Simulation summary

tetragonal Pt4LuP2 (space group P42/mnm) by DFT (LDA) (remark: doubtful: it includes the strain energy of another functional's geometry) → formation energy -0.78 eV per atom
tetragonal Ti2Pb3O7 (space group I4/mmm) by DFT-PBE (remark: doubtful: it includes the strain energy of another functional's geometry) → formation energy -2.07 eV per atom
rhombohedral Zr3CN (space group R3c) by DFT-PBEsol (remark: doubtful: it includes the strain energy of another functional's geometry) → formation energy -1.14 eV per atom
CuInSn (space group I4mm) by r2SCAN+D3(BJ) (remark: doubtful: it includes the strain energy of another functional's geometry) → formation energy 0.15 eV per atom
Pt3TeO6 (space group R3) by DFT-PBE (remark: doubtful: it includes the strain energy of another functional's geometry) → formation energy -0.16 eV per atom
hexagonal HfSiC2 (space group P63mc) by PET-MAD-S 1.6 (machine-learned potential) → formation energy -0.20 eV per atom
rhombohedral ordered In0.75Al0.25As0.25Sb0.75 (space group R3m) by DFT-PBEsol → formation energy -0.02 eV per atom
cubic lithium metagallate (LiGaO2) (space group Fd-3m) by MS2 (remark: doubtful: it includes the strain energy of another functional's geometry) → formation energy -2.13 eV per atom